## 4-atom Ru cluster on α-SiO2(101) (cristobalite) with a surface Cl density of 4.9 nm⁻², energetically best mounded or standing shape
r²SCAN+rVV10 results
remark: may include a change of the surface itself
shortest Ru-Ru internuclear distance in the cluster: 2.28 Å
distance to the nearest surface O atom: 2.29 Å
net atomic charge summed over the cluster, Bader method: 0.34 e
cluster-projected net spin moment, Hirshfeld scheme: 5.9 Bohr magnetons
adhesion energy relative to the free cluster frozen in its supported geometry (positive = bound): 2.15 eV